| formula | symmetry | system | method | remark | result |
|---|---|---|---|---|---|
| RbCuCl3 | C2/c | neutral Cl interstitial, 40-atom cell | HSE06 | doubtful | calculated HOMO-LUMO gap 1.565 eV; net spin magnetisation per cell 3 μB; largest single-site spin moment (m<sub>max</sub>) 0.635 μB |
| V2NbMoS8 | Imm2 | Cd substituting for V, 1 in 4 | r2SCAN+D3(BJ) | doubtful: it includes the strain energy of another functional's geometry | ΔE<sub>sub</sub> 4.5 eV |
| CuSbTe | Pnma | Fe substituting for Cu, 1 in 8 | r²SCAN | - | ΔE<sub>sub</sub> 0.7 eV |
| La<sub>8</sub>CoCu<sub>2</sub> | No. 12 | Cd<sub>Cu</sub>, 1 in 6 | r²SCAN | - | DOS within ~0.4 eV of E<sub>F</sub> 1.134 states/eV per atom |
| Y<sub>3</sub>Sc<sub>4</sub>N<sub>7</sub> | No. 71 | neutral v<sub>N</sub> (site 2 of 4), 28-atom cell | r²SCAN | - | average outward displacement of the defect's nearest neighbors 0.078 Å; greatest distance moved by any host atom 0.141 Å |
| AcCN2F | P21/m | (010) surface, 10.3 Å film | HISS | - | IP 5.5 eV |
| MgZrRhZn | No. 216 | - | GGA-PBEsol | - | DOS within ~0.4 eV of E<sub>F</sub> 0.647 states/eV per atom |
| In4GaAl3N8 | P3m1 | Sn substituting for Al (site 3 of 3), 1 in 9 | r2SCAN-L | - | ΔE<sub>sub</sub> 3.5 eV |